Compound	Space group	Functional	Volume per atom [Å3/atom]
Al4Mo	R-3m, rhombohedral	AM05	16